Simulation summary

According to MACE-MPA-0 (machine-learned potential), PtAu2InBi (P3m1) has a c11 of 63.82 GPa, a c12 of 76.29 GPa, a c13 of 47.11 GPa, a c33 of 64.76 GPa and a c44 of -7.73 GPa.